Ga3Al2P5 (R3m), (11-20) surface, 7.8 Å film / SevenNet-l3i5 (machine-learned potential) / surface energy: 0.8 J m-2
Pt3 Ta1 (Pmmn), Zn<sub>Pt</sub> center (site 2 of 2), 8.33% Zn substitution / r²SCAN / a: 4.624 angstrom / cell parameter along the b axis: 5.566 angstrom / length of lattice vector c: 4.843 angstrom / ⟨d<sub>NN</sub>⟩ (dopant site, 12-fold coordination): 2.788 angstrom / ΔV/V (per-atom volumes): -0.407 %
C11b niobium disilicide / WC / average DOS within approximately ±0.4 eV of the Fermi level: 0.343 states/eV per atom
Cs1 K3 O4 Tl4 (P1) / r²SCAN / conduction-band effective mass: 0.44 m0
SnSi (I-4m2) / GGA-PBE / calculated E<sub>gap</sub>: 0.0 eV
nickel nitride (Ni<sub>3</sub>N) (P6<sub>3</sub>22), (11-20)-oriented surface, slab thickness = 11.5 Å / GGA-PBEsol (remark: doubtful: it includes the strain energy of another functional's geometry) / surface energy: 2.4 J m-2
ordered WSe<sub>0.25</sub>Te<sub>1.75</sub> (Pm), Fe<sub>W</sub> center (site 1 of 4), 1 out of 8 / rev-vdW-DF2 / a: 6.068 angstrom / cell parameter along the b axis: 3.526 angstrom / length of lattice vector c: 13.94 angstrom / ⟨d<sub>NN</sub>⟩ (dopant site, 6-fold coordination): 2.612 angstrom / ΔV/V (per-atom volumes): -0.065 %
In4 K3 Na1 Te8 (P422) / r²SCAN / heat of formation: -0.9 eV per atom